Calculated properties

Compound, Space group, Case, Method, Remark, Result
LiCdI₃, C2/m, -, PET-MAD-S 1.6+D3(BJ) (machine-learned potential), -, bulk modulus B0 12 GPa
ZrAg₅, C2/m, "Au_Ag (next to 12 Ag), 1 in 30", r2SCAN meta-GGA, -, D(E) averaged from about 0.4 eV below to about 0.4 eV above EF 0.426 states/eV per atom
MgNbOsGa(110) surface, F-43m, 11.0 Å film, r2SCAN meta-GGA, -, mean nearest-neighbour distance 2.630 Å; film thickness (nucleus to nucleus) 10.50 Å; shortest interatomic distance 2.547 Å
Co8Au, I4/mmm, "(001) surface, 3.5 Å film", r2SCAN meta-GGA, -, D(E) averaged from about 0.2 eV below to about 0.2 eV above EF 0.581 states/eV per atom; near-EF spin polarization -77.16 %; highest spin magnetic moment among all atomic sites 2.033 μB
Fe₃Co₂Ni(110) surface, P4mm, 3.5 Å film, DFT (PBEsol), -, E_vac − EF 4.70 eV
Ti₂Ir₉Ni, P4/mmm, -, r2SCAN meta-GGA, -, a-axis lattice constant 3.823 Å; unit-cell edge length c 11.50 Å
Na₂CdSnO₄, P2/m, "Na_Sn⁰, 32-atom cell", r²SCAN+D3(BJ), -, calculated largest energy gap near the Fermi level 2.194 eV; calculated energy gap between occupied and unoccupied states 0.000 eV
CaCuF₆, R-3, "Hᵢ⁰, 32-atom cell, from the pure elements", HSE06 hybrid DFT, doubtful: it includes the strain energy of another functional's geometry, ΔEf -4.21 eV
RuCo8, I4/mmm, -, MACE-MPA-0 (machine-learned potential), -, atomic volume 11.3 Å³/atom
Zr2ScIr6Co3, C2/m, -, DFT-LDA, -, net spin moment 0.12 μB/atom
ZnSn₄, Ccce, -, HSE06 hybrid DFT, -, calculated VBM–CBM gap 0.00 eV
Rh₃Bi₂S₂, R-3m, "V_Bi⁰ (6-fold site), 28-atom cell", r²SCAN+SOC, -, D(E) averaged from about 0.4 eV below to about 0.4 eV above EF 0.582 states/eV per atom
YAlCO, R-3m, -, MACE-MPA-0 (machine-learned potential), -, lowest zone-centre optic mode frequency (negative when imaginary) 97.31 cm-1
CsC2N5, C2/c, -, r2SCAN meta-GGA, -, atomic volume 17.3 Å³/atom
Mg₇InSn₂, I4/mmm, -, MS-B86bl, -, D(E) averaged from about 0.2 eV below to about 0.2 eV above EF 0.234 states/eV per atom
TiV5Sn2, P-4m2, "neutral V vacancy (next to 2 Ti), 32-atom cell", r2SCAN meta-GGA, -, D(E) averaged from about 0.4 eV below to about 0.4 eV above EF 1.171 states/eV per atom